Calculated properties

Formula; Symmetry; Theory; Magnetic moment [Bohr magnetons per atom]
monoclinic TiAsSe; C2/m, monoclinic; r²SCAN+rVV10; 0.00
orthorhombic Mn4FeCl10; Pnnm, orthorhombic; r2SCAN; 0.00
monoclinic U6C5As3; C2/m, monoclinic; r2SCAN; 0.32
tetragonal K3BP2; P42/mnm, tetragonal; PBE; 0.00